Simulation summary

r2SCAN meta-GGA run on SnZrB2 (space group P3m1, trigonal) finished: net magnetization = 0.00 μB/atom
r²SCAN+rVV10 run on Mg3P2 (trimagnesium diphosphide) (space group P-3m1, trigonal) finished: net magnetization = 0.00 μB/atom
r2SCAN meta-GGA run on Sn2Cu2Th (space group P4/nmm, tetragonal) finished: net magnetization = 0.00 μB/atom
r²SCAN+D4 run on (C6H8O4)(Br2) (space group P-1) finished: net magnetization = 0.00 μB/atom